Computed values

compound & case & functional & remark & result \\
\hline
CCHCCCHCHCC adsorbed on Rh(100) & - & r2SCAN+rVV10//rev-vdW-DF2 & the same calculation in rev-vdW-DF2 missed its lab check & formation energy w.r.t. CH$_{4}$(g) + H$_{2}$(g) 9.01 eV \\
OOH adsorbed on Ru(0001) precovered with 1.3 hfac per nm² & 1.59 nm² cell, hfac: hexafluoroacetylacetonate & r2SCAN+rVV10//rev-vdW-DF2 & the same calculation in rev-vdW-DF2 missed its lab check on clean surfaces & formation energy w.r.t. H$_{2}$O(g) + H$_{2}$(g) 2.64 eV \\
HCO on Ir(111) with 3.9 preadsorbed CO per nm² & 1.03 nm² cell & rev-vdW-DF2 & this method missed its lab check on clean surfaces & ΔE$_{form}$ with CH$_{4}$, H$_{2}$O and H$_{2}$ gases as the energy reference 1.33 eV; change in E$_{ads}$ with respect to the pristine surface (positive = less strongly bound) 0.19 eV \\